Computed values

compound	space group	case	method	remark	result
Rh$_{5}$Ge$_{3}$	Cmmm	-	GGA-PBEsol	-	D(E) averaged from about 0.2 eV below to about 0.2 eV above E$_{F}$ 0.409 states/eV per atom; G$_{H}$ 92.64 GPa; Young's modulus (Voigt–Reuss–Hill average) 244.5 GPa; Voigt-Reuss-Hill Poisson ratio ν$_{VRH}$ 0.320; speed of sound (longitudinal, polycrystalline) 5.623 km/s; v$_{t}$ (polycrystal) 2.894 km/s
AgZrHf	P4/nmm	-	GGA-PBEsol	-	D(E) averaged from about 0.2 eV below to about 0.2 eV above E$_{F}$ 0.943 states/eV per atom; G$_{H}$ 44.46 GPa; Young's modulus (Voigt–Reuss–Hill average) 117.7 GPa; c$_{11}$ 153.3 GPa; c$_{12}$ 93.44 GPa; c$_{13}$ 97.06 GPa
SnInRhBa	R3m	-	r²SCAN	-	D(E) averaged from about 0.2 eV below to about 0.2 eV above E$_{F}$ 0.648 states/eV per atom; mean Fermi velocity ⟨v$_{F}$⟩ 4.584 10⁵ m/s; free-carrier plasma energy averaged over all directions 3.942 eV; in-plane Drude plasma frequency 4.282 eV; intraband plasma energy for polarisation parallel to the c axis 3.151 eV; direction-averaged resistivity scaling figure of merit (ρ$_{0λ}$) 17.46 10⁻¹⁶ Ω m²
ZnTi$_{4}$	I4/mmm	-2.4% (100) biaxial strain	r2SCAN+D3(BJ)-ATM	-	D(E) averaged from about 0.2 eV below to about 0.2 eV above E$_{F}$ 1.194 states/eV per atom; strain-induced change in total energy 11.98 meV/atom; mean in-plane stress σ$_{∥}$ (positive = tensile) -4.675 GPa
Zn$_{2}$MnBa$_{2}$As$_{2}$O$_{2}$	I4/mmm	-1% (001) biaxial strain	AM05	-	D(E) averaged from about 0.2 eV below to about 0.2 eV above E$_{F}$ 0.343 states/eV per atom; spin polarization ratio near the Fermi energy -76.08 %; largest atomic spin magnetic moment 4.074 μB
ZrGe2	Fddd	on the lattice of TaGe2	r²SCAN	-	D(E) averaged from about 0.2 eV below to about 0.2 eV above E$_{F}$ 0.281 states/eV per atom
BiIn$_{4}$Sb$_{2}$Se	I-42m	-1% (100) biaxial strain	r²SCAN	-	D(E) averaged from about 0.2 eV below to about 0.2 eV above E$_{F}$ 0.254 states/eV per atom; strain-induced change in total energy 0.941 meV/atom; mean in-plane stress σ$_{∥}$ (positive = tensile) -0.422 GPa
Rh$_{2}$MgSrGe$_{2}$	P-3m1	-	GGA-PBEsol	-	D(E) averaged from about 0.2 eV below to about 0.2 eV above E$_{F}$ 0.541 states/eV per atom; G$_{H}$ 47.21 GPa; Young's modulus (Voigt–Reuss–Hill average) 118.8 GPa; c$_{11}$ 185.8 GPa; c$_{12}$ 67.66 GPa; c$_{13}$ 36.16 GPa
PtNb$_{2}$	I4/mcm	+1.6% biaxial (001) strain at constant perpendicular cell length	GGA-PBEsol	-	D(E) averaged from about 0.2 eV below to about 0.2 eV above E$_{F}$ 0.955 states/eV per atom; strain-induced change in total energy 14.00 meV/atom; mean in-plane stress σ$_{∥}$ (positive = tensile) 7.847 GPa
MnCrTa$_{2}$	P4/mmm	-	r2SCAN+SOC	-	D(E) averaged from about 0.2 eV below to about 0.2 eV above E$_{F}$ 0.745 states/eV per atom
Al$_{4}$CuIr$_{3}$	P4/mmm	-	AM05	-	D(E) averaged from about 0.2 eV below to about 0.2 eV above E$_{F}$ 0.333 states/eV per atom
LaGe	Pnma	-	OFR2	-	D(E) averaged from about 0.2 eV below to about 0.2 eV above E$_{F}$ 0.821 states/eV per atom
ZrNiSi	C2/m	-	GGA-PBEsol	-	D(E) averaged from about 0.2 eV below to about 0.2 eV above E$_{F}$ 0.761 states/eV per atom; G$_{H}$ 71.23 GPa; Young's modulus (Voigt–Reuss–Hill average) 188.1 GPa; free-carrier plasma energy averaged over all directions 3.422 eV; direction-averaged resistivity scaling figure of merit (ρ$_{0λ}$) 12.61 10⁻¹⁶ Ω m²; Voigt-Reuss-Hill Poisson ratio ν$_{VRH}$ 0.320
Y3Mg2In	P4/mmm	-	MN15-L	-	D(E) averaged from about 0.2 eV below to about 0.2 eV above E$_{F}$ 0.941 states/eV per atom
Pt$_{2}$TiSe$_{4}$Te$_{2}$	P-3m1	+1% axial strain in the [11-20] direction	GGA-PBEsol	-	D(E) averaged from about 0.2 eV below to about 0.2 eV above E$_{F}$ 0.374 states/eV per atom; spin polarization ratio near the Fermi energy 46.95 %; largest atomic spin magnetic moment 0.351 μB
Ag$_{7}$Pd	Fm-3m	-	optB86b-vdW	-	D(E) averaged from about 0.2 eV below to about 0.2 eV above E$_{F}$ 0.243 states/eV per atom
Mo$_{3}$NbTa	R3m	-	HSE	-	D(E) averaged from about 0.2 eV below to about 0.2 eV above E$_{F}$ 0.432 states/eV per atom
InAg$_{2}$Hf	P2/m	-	r²SCAN	doubtful	D(E) averaged from about 0.2 eV below to about 0.2 eV above E$_{F}$ 0.425 states/eV per atom; mean Fermi velocity ⟨v$_{F}$⟩ 5.692 10⁵ m/s; G$_{H}$ 24.11 GPa; Young's modulus (Voigt–Reuss–Hill average) 66.88 GPa; free-carrier plasma energy averaged over all directions 4.887 eV; direction-averaged resistivity scaling figure of merit (ρ$_{0λ}$) 14.94 10⁻¹⁶ Ω m²
HgCu$_{2}$GeS$_{2}$Te$_{2}$	Fmm2	fixed Cu$_{2}$HgSnS$_{2}$Te$_{2}$ cell	MS-PBEl	-	D(E) averaged from about 0.2 eV below to about 0.2 eV above E$_{F}$ 0.127 states/eV per atom
WMn2Pt	P4/mmm	-	HSE	-	D(E) averaged from about 0.2 eV below to about 0.2 eV above E$_{F}$ 0.382 states/eV per atom; spin polarization ratio near the Fermi energy 6.36 %; largest atomic spin magnetic moment 3.359 μB
Ru$_{2}$BaS$_{4}$O$_{2}$	C2	-	GGA-PBEsol	-	D(E) averaged from about 0.2 eV below to about 0.2 eV above E$_{F}$ 0.268 states/eV per atom; G$_{H}$ 15.94 GPa; Young's modulus (Voigt–Reuss–Hill average) 43.67 GPa; Voigt-Reuss-Hill Poisson ratio ν$_{VRH}$ 0.370; speed of sound (longitudinal, polycrystalline) 4.065 km/s; v$_{t}$ (polycrystal) 1.847 km/s
NiSi	P63/mmc	-	WC	-	D(E) averaged from about 0.2 eV below to about 0.2 eV above E$_{F}$ 0.478 states/eV per atom; mean Fermi velocity ⟨v$_{F}$⟩ 7.078 10⁵ m/s
NbVN2	Pmc21	-	AM05	-	D(E) averaged from about 0.2 eV below to about 0.2 eV above E$_{F}$ 0.170 states/eV per atom
Zr2Si3	Fdd2	-	r²SCAN	-	D(E) averaged from about 0.2 eV below to about 0.2 eV above E$_{F}$ 0.488 states/eV per atom